Calculations on the (100) surface of NiS2 (space group Pnnm) (13.6 Å film) with HSE06 yield a calculated band gap of 0.00 eV. Measurements on bulk NiS2 (pyrite, Pa-3) find a band gap of 0.3 eV. Calculations on the (110) surface of HfMoN (space group P4/nmm) (9.0 Å film) with r2SCAN yield an average distance from each atom to its closest neighbor of 2.185 Å, a film thickness t from the outermost nuclear positions of 6.828 Å and a minimum interatomic distance of 2.122 Å. With r2SCAN, we obtain for Al5InSb6 (space group P31m) an isotropic aggregate V_S of 2.598 km s⁻¹ and a θ_D^el of 275.6 K. Calculations on Al6Co5IrTa4 (space group Fmm2, orthorhombic) with PET-OMat-S (machine-learned potential) yield a cell volume per atom of 14.2 Å³ per atom. Calculations on BaPt2Y (space group P4/mmm, tetragonal) with PBEsol yield a density of states N(E) averaged over approximately E_F ± 0.2 eV of 0.439 states/eV per atom, a ⟨v_F⟩ of 5.933 10⁵ m/s, a G_H of 28.53 GPa, a VRH-averaged elastic modulus E of 76.19 GPa, a C11 of 116.9 GPa and a C12 of 57.44 GPa. With PBEsol, we obtain for Mo substituting for Cu in stannite Cu2HgSnSe4 (space group I-42m) (1 in 8) a substitutional energy of 2.04 eV. Calculations on a silver dopant on a zinc site (Ag_Zn) in CuPtSrZn (space group R3m, rhombohedral) (1 in 8) with r2SCAN yield a density of states N(E) averaged over approximately E_F ± 0.4 eV of 0.357 states/eV per atom. With r2SCAN, we obtain for Mo15Sr (space group Cmmm, orthorhombic) (middle pair) a density of states N(E) averaged over approximately E_F ± 0.4 eV of 0.643 states/eV per atom. With LDA, we obtain for a (001)-oriented film of SiTiZr (about 7 Å thick (on the ordered crystal's own axes)) a density of states N(E) averaged over approximately E_F ± 0.2 eV of 1.191 states/eV per atom. With HISS, we obtain for the (10-10) face of Ga6ScY2 (space group P6/mmm, hexagonal) (19.0 Å film) a calculated band gap of 0.00 eV. Calculations on Ni3W (space group P6_3/mmc, hexagonal) with PBEsol yield a lowest zone-centre optic mode frequency (negative when imaginary) of 99.13 cm-1. With SG4, we obtain for a neutral aluminum self-interstitial (Al_i) in Al3BaCu2 (space group P6/mmm, hexagonal) (36-atom cell, from the pure elements) (remark: doubtful: it includes the strain energy of another functional's geometry) a formation enthalpy of 1.50 eV. With HSE06, we obtain for the (11-20) surface of MgPb3S2Se2 (space group R3m) (4.1 Å film) a calculated band gap of 2.94 eV. With r2SCAN+D4+SOC, we obtain for the (001) face of Bi5Se8 (space group F-43m, cubic) (17.9 Å film) a density of states N(E) averaged over approximately E_F ± 0.2 eV of 0.370 states/eV per atom. Calculations on the (100) face of Ba2Cu4Zn5 (space group C2/m, monoclinic) (5.1 Å film) with optPBE-vdW (remark: doubtful: it includes the strain energy of another functional's geometry) yield a surface energy per unit area of 0.72 J/m^2. Calculations on the neutral oxygen vacancy (V_O) in cubic CdMn7O12 (40-atom cell, from the pure elements) with HSE06 (remark: doubtful: it includes the strain energy of another functional's geometry) yield a formation enthalpy of 2.94 eV. With PBEsol+SOC, we obtain for Na substituting for Nb in fergusonite YNbO4 (space group C2/c) (1 in 4) a total magnetic moment per cell of 4 Bohr magnetons, a maximum site-projected spin moment of 0.640 Bohr magnetons and a magnitude of the largest atomic orbital magnetic moment of 0.006 Bohr magnetons. With r2SCAN+D3(BJ)-ATM, we obtain for the (001) surface of HfTiCu (space group P4/nmm) (10.6 Å film) a work function φ of 4.07 eV. Calculations on the (100) face of BiInSe3 (space group Pnma, orthorhombic) (9.8 Å film) with r2SCAN yield a surface energy per unit area of 0.30 J/m^2. With PBEsol, we obtain for a tin dopant on a tantalum site (Sn_Ta) in β-trilithium tantalate (1 in 4) a substitutional energy of 7.14 eV. Calculations on As4BeCdPbSn (space group I-4, tetragonal) with PBEsol+D3 (remark: doubtful: it includes the strain energy of another functional's geometry) yield a mixing enthalpy with respect to I-42m BeCdSn2As4 and I-42m BeCdPb2As4 of -0.195 meV/atom. Calculations on Br substituting for S (next to 1 Hf and 2 Zr) in a sheet of HfZrTaS6 (1 in 18) with HSE06 (remark: doubtful: the cells may differ in a second way, such as a distortion that only some of them made, so their differences needn't come from the stated change) yield a work function φ of 5.14 eV. With SevenNet-l3i5 (machine-learned potential), we obtain for a gold dopant on a nickel site (Au_Ni) in CoHfNiSi3 (space group R3m, rhombohedral) (1 in 4) a substitutional energy of 0.31 eV. With HSE06, we obtain for Fe3Ga2Ge4 (space group Cmcm) (remark: doubtful: it includes the strain energy of another functional's geometry) an E_f of 0.18 eV atom⁻¹. With LDA, we obtain for the neutral copper vacancy (V_Cu) (next to 10 Cu and 2 Rh) in Cu7Rh (space group Fm-3m, cubic) (32-atom cell, Rh-rich) (remark: doubtful: it includes the strain energy of another functional's geometry) a formation enthalpy of 2.04 eV. With PBEsol, we obtain for NaLiCO3 (space group P63/mmc) (remark: doubtful) a directional harmonic mean hole mass ⟨1/m_h*⟩⁻¹ of 1.962 m₀. With r2SCAN+D3(BJ)+SOC, we obtain for a neutral Se vacancy (site 2 of 2) in Sn5S6Se4 (space group P-3m1) (45-atom cell, from the pure elements) (remark: doubtful: it includes the strain energy of another functional's geometry) a formation enthalpy of 1.53 eV. Calculations on Sn substituting for V in Ta6VRu (space group I4/mmm) (1 in 4) with r2SCAN yield a density of states N(E) averaged over approximately E_F ± 0.4 eV of 0.844 states/eV per atom. With r2SCAN, we obtain for the neutral antimony vacancy (V_Sb) (3-fold site) in a sheet of BiSb2ScSe6 (20-atom cell) (remark: doubtful) a work function φ of 6.01 eV. Calculations on a nitrogen dopant on a boron site (N_B) in hexagonal niobium diboride (1 in 16) with r2SCAN+D3(BJ) yield a density of states N(E) averaged over approximately E_F ± 0.4 eV of 0.352 states/eV per atom. With PET-OMat-S (machine-learned potential), we obtain for substitutional iron (Fe_Sb) in gray antimony (Sb) (1 in 32) a substitutional energy of 1.71 eV. With HSE06, we obtain for a neutral zirconium-on-nickel antisite defect (Zr_Ni) (10-fold site) in Ni12Zr (space group I4/mmm, tetragonal) (26-atom cell) a density of states N(E) averaged over approximately E_F ± 0.4 eV of 0.299 states/eV per atom, a near-E_F spin polarization of 1.09 %, a total magnetic moment per cell of 15.71 Bohr magnetons and a maximum site-projected spin moment of 1.084 Bohr magnetons.